Simulation summary

Within HSE06 on r2SCAN geometries, an O atom (bonded to 2 In and 1 Ga; 3.03 Å from the defect) at interstitial H (charge -1; as a hydroxyl; nearest metals Zn at 2.4 Å, In at 2.5 Å, In at 2.5 Å, In at 2.6 Å and Ga at 2.9 Å) in InGaZnO4 in a low-density amorphous state at 5.53 g/cm³ (remark: such values missed their lab check; a learned potential made the glass; it may ionize in a larger cell; metals trap two of the electrons, and in HSE06 such forms are almost never as stable as charge +1) is found to have a ¹⁷O quadrupolar coupling constant C_Q of 7.11 MHz.